First-principles data

orthorhombic ScAlTa2O8 [Cmmm, #65], (100) surface plane, t_film = 9.7 Å
functional: HSEsol
electron affinity: 5.6 eV

orthorhombic Ag2SiSe3 [Cmc21, #36], (100) surface plane, t_film = 6.0 Å
functional: HLE16
electron affinity: 4.8 eV

rhombohedral MgCdSTe [R3m, #160], (11-20) surface plane, t_film = 6.5 Å
functional: N12
electron affinity: 3.3 eV

monoclinic GeO2, (001) surface plane, t_film = 4.4 Å
functional: HISS
electron affinity: 4.5 eV

K2NaCrF6 [Fm-3m], (110) surface, 5.8 Å film
functional: DFT-PBEsol
electron affinity: 2.2 eV

monoclinic SrIn2I4 [C2/m, #12], (100) surface plane, t_film = 18.2 Å
functional: DFT-HSE06
electron affinity: 3.0 eV

rhombohedral CsSrBr3 [R3c, #161], (11-20) surface plane, t_film = 16.7 Å
functional: DFT-HSE06
electron affinity: 2.0 eV

VOF3, 2D slab
functional: DFT-r2SCAN
electron affinity: 6.4 eV